At the r2SCAN ΔSCF on r2SCAN+rVV10 geometries level, an N atom (bonded to 2 C and Hf; one of 2 alike) of intact adsorbed Hf(NEtMe)4 on clean C54-TiSi2(001) slab (coverage 0.64 × 10¹⁴ cm⁻²) (remark: not checked against measurements; the thin slab distorts; the surface is metastable, as it has a lower form; the hole is probably overscreened in this small cell; a charge-transfer final state, so the main line may lie higher) shows a core-level N 1s binding-energy shift (relative to N bonded to 2 C and Hf in gaseous Hf(NEtMe)4, after adding the adsorbate-free surface's work function) of -0.76 eV and a final-state (screening) part of the N 1s shift (relative to N bonded to 2 C and Hf in gaseous Hf(NEtMe)4, after adding the adsorbate-free surface's work function) of -1.63 eV.

At the HSE06 ΔSCF on r2SCAN+rVV10 geometries level, an N atom (bonded to 2 H and N, and to Hf of the surface; donating an H bond to F; one of 2 alike) of intact adsorbed N2H4 on F-terminated monoclinic HfO2(001) (7.6 bridging F/nm²) (coverage 0.95 × 10¹⁴ cm⁻²) (remark: not checked against measurements; one of several forms of this termination; the surface is metastable, as it has a lower form) shows a core-level N 1s binding-energy shift (relative to N bonded to 2 H and N in gaseous N2H4) of 1.22 eV.

According to PBEsol ΔSCF on r2SCAN+rVV10 geometries, an N atom (bonded to 2 C, and to Al of the surface) of intact adsorbed pyridine on bare a-Al2O3 surface (coverage 0.90 × 10¹⁴ cm⁻²) (remark: not checked against measurements; one small patch, and a learned potential made the glass; a bond of the surface opens; less sure, as electrons probably drifted into a level that the hole pulls down) has a core-level N 1s binding-energy shift (relative to N bonded to 2 C in gaseous pyridine) of 2.06 eV.

According to PBEsol ΔSCF on r2SCAN geometries, the (Li_Al–V_N) defect complex in wurtzite AlN [P6_3mc, hexagonal] (charge -1, atom: N with 3 Al at 1.82 to 1.83 Å and 1 Li at 1.97 Å, 2.0 Å from the defect) (remark: such values missed their lab check) has a core-level N 1s binding-energy shift (relative to the perfect crystal) of -1.55 eV.